Task: estimate the r²SCAN+rVV10 result for RbCd₄As₃ (R3̄m).
Answer: theoretical band gap 0.0 eV